Computed values

When gaseous SiI(NMe2)2 (name: bis(dimethylamido)iodosilicon) is calculated with binary-encounter-Bethe (BEB) theory on Hartree-Fock orbitals with an ωB97M-V threshold (remark: this method missed its lab check), the peak total electron-impact ionisation cross-section is 23.3 Å².
We ran binary-encounter-Bethe (BEB) theory on Hartree-Fock orbitals with an ωB97M-V threshold on gaseous Si(OEt)4 (name: tetraethoxysilane (TEOS)) (remark: this method missed its lab check) and found that its peak total electron-impact ionisation cross-section is 29.2 Å².
When gaseous VO(OiPr)2 (name: diisopropoxooxovanadium) is calculated with binary-encounter-Bethe (BEB) theory on G0W0 levels//ωB97X-D3(BJ) (remark: not checked against measurements), the peak total electron-impact ionisation cross-section is 26.0 Å² and the peak position of the electron-impact ionization cross section is 82 eV.
We ran binary-encounter-Bethe (BEB) theory on G0W0 levels//ωB97X-D3(BJ) on gaseous Se(OEt)2 (name: diethoxoselenium) (remark: this method missed its lab check) and found that its peak total electron-impact ionisation cross-section is 19.4 Å².
When gaseous HfCl2(NH2) (name: amidodichlorohafnium) is calculated with binary-encounter-Bethe (BEB) theory on G0W0 levels//ωB97X-D3(BJ) (remark: not checked against measurements), the peak total electron-impact ionisation cross-section is 14.5 Å² and the peak position of the electron-impact ionization cross section is 68 eV.
We ran binary-encounter-Bethe (BEB) theory on G0W0 levels//ωB97X-D3(BJ) on gaseous SnCl(OEt) (name: chloro(ethoxo)tin) (remark: this method missed its lab check) and found that its peak total electron-impact ionisation cross-section is 15.4 Å².
When gaseous HfCl3 (name: hafnium trichloride) is calculated with binary-encounter-Bethe (BEB) theory on G0W0 levels//ωB97X-D3(BJ) (remark: not checked against measurements), the peak total electron-impact ionisation cross-section is 14.5 Å² and the peak position of the electron-impact ionization cross section is 67 eV.
When gaseous Mg(OH) (name: hydroxomagnesium) is calculated with binary-encounter-Bethe (BEB) theory on G0W0 levels//ωB97X-D3(BJ) (remark: this method missed its lab check), the peak total electron-impact ionisation cross-section is 5.54 Å².